AlV14N15 (R-3m) by r²SCAN → shear modulus of elasticity 272.7 GPa, E-modulus 649 GPa
TiCr3Al2 (P-3m1), (12-32) surface by r²SCAN → work function 4.23 eV
Co₅Ni (P6̄2m, no. 189), double counting: fixed, bands: r2scan, kelvin: 600 by r2SCAN+DMFT at 600 K with a fixed double counting, paramagnetic → theoretical paramagnetic-phase band gap from dynamical mean-field theory 0.0 eV, largest screened local moment along one axis from paramagnetic DMFT 0.70 μB, maximum root-mean-square z component of the instantaneous local moment in DMFT 1.57 μB
YPd4Au7 (P-1), (111) surface by r²SCAN → specific surface energy 1.14 J/m^2
Mn₂Si₃O₈ (P222₁, no. 17) by r²SCAN → ΔH_f -2.66 eV atom⁻¹
Cs45Ti3O28 (R3) by r2SCAN+U (remark: the magnetic order is undecided) → maximum magnetic moment on an individual atom 0.23 μB, magnetization 0.00 T
Y₃BiO₆ (Ia3̄, no. 206) by r2SCAN+rVV10 → theoretical direct band gap 2.78 eV
CaOs2O6 (Pnma) by r²SCAN → cell volume per atom 11.8 Å³ per atom
CoPd₁₇Si₉ (Amm2, no. 38) by r²SCAN → cell volume per atom 14.1 Å³ per atom
TiPtCu2 (P21/m) by r²SCAN → ΔH_f -0.44 eV atom⁻¹
Ba3Sn3Bi4 (P21/m) by r²SCAN → mass density 6.88 g/cm³, decomposition energy (negative if stable) 43 meV/atom, atomization energy per atom 3.15 eV atom⁻¹, electronic density of states at the Fermi level N(E_F) 0.23 per eV per atom
CoPd2Be3 (P-3m1) by r²SCAN → ΔH_f -0.44 eV atom⁻¹
KSrFe₃O₆ (C222₁, no. 20) by r²SCAN → cell volume per atom 16.9 Å³ per atom
Pt₂F₇ (C2/c, no. 15) by r2SCAN+rVV10 → mass density 7.26 g/cm³, atomization energy per atom 3.41 eV atom⁻¹
calcium telluride (CaTe) (P6₃/mmc, no. 194) by r²SCAN → mass density 4.24 g/cm³, decomposition energy (negative if stable) 40 meV/atom, atomization energy per atom 4.06 eV atom⁻¹; vs lab value: CaTe (B1, Fm-3m): density = 4.33 g/cm³; CaTe (Fm-3m): cohesive energy = 662 kJ/mol (heats of formation)
CdIn₂SnAs₄ (I4̄2m, no. 121) by r2SCAN+rVV10 → bulk modulus B_0 59 GPa
magnesium orthosilicate (Mg₂SiO₄) (P4₁22, no. 91) by r²SCAN → mass density 3.50 g/cm³, atomization energy per atom 5.75 eV atom⁻¹; vs lab value: Mg2SiO4 (forsterite, Pnma): density = 3.2 g/cm³
Ga₃S₇ (P1̄, no. 2) by r2SCAN+rVV10 → cell volume per atom 22.4 Å³ per atom
Rh₂WO₇ (Pmm2, no. 25) by r2SCAN+rVV10 → cell volume per atom 12.1 Å³ per atom
LaCoAl₄ (Pmma, no. 51) by r²SCAN → bulk modulus B_0 90 GPa
ScGe₃Te (P3̄m1, no. 164) by r²SCAN → mass density 5.03 g/cm³, decomposition energy (negative if stable) 119 meV/atom, atomization energy per atom 4.06 eV atom⁻¹, electronic density of states at the Fermi level N(E_F) 0.06 per eV per atom
MnV4O5 (C2/m) by HSE06 → ΔH_f -2.36 eV atom⁻¹
Ga2S3 (Imm2), no spin by r2SCAN+rVV10 → ΔH_f -0.81 eV atom⁻¹; vs lab value: Ga2S3 (Cc): formation enthalpy = -122.8 kcal/mol, or -1.065 eV/atom (298 K)
GeSb₂Se₆ (P2, no. 3), ISPIN = 1 by r2SCAN+rVV10 → cell volume per atom 27.2 Å³ per atom